Simulation summary

- Br3Cd2Cl3 (space group C2): vdW-DF-cx computed band gap 2.57 eV
- KPSSe (space group Cc): vdW-DF3-opt2 energy of formation -0.69 eV/atom
- AgI4Tl (space group I-4), at 3 GPa: WC volume 33.5 Å³/atom
- Ca2KO5Ta (space group Immm): CAM-B3LYP lowest optical phonon at the zone centre (negative if imaginary) 94.96 cm⁻¹
- AgAuNi4Pd2Sn4 (space group Immm): GGA-PBEsol density of states within about 0.4 eV of the Fermi level 0.548 states/eV per atom, shear modulus (Hill average) 44.19 GPa, Young's modulus (Hill average) 118.9 GPa, highest zone-centre vibration of the computed cell 247.9 cm⁻¹, energy of mixing from PdNi2AgSn2 and PdNi2AuSn2 in the Cmmm structure -0.001 meV/atom, Poisson's ratio (Hill average) 0.345
- Ca2MgO3 (space group Immm): HSE computed smallest direct gap 5.838 eV
- BiSb3Te6 (space group Cm): vdW-DF2 energy of formation -0.13 eV/atom
- Lu6O12Ta (space group R-3): MACE-MPA-0 (machine-learned potential) bulk modulus 156 GPa
- AsNbPW (space group Imm2): r²SCAN lattice constant a 3.323 Å, lattice constant b 3.369 Å, lattice constant c 11.43 Å, density 9.932 g/cm³, mean distance to the nearest neighbour 2.504 Å
- Cd5MgS6 (space group Cm), -2.4% biaxial strain in the (010) plane: HSE computed band gap 2.41 eV
- AlB4W (space group P6/mmm): HSE (remark: without LO-TO splitting) top optical phonon 931 cm-1
- AlO6Sr2V (space group Fm-3m): HSE computed band gap 2.60 eV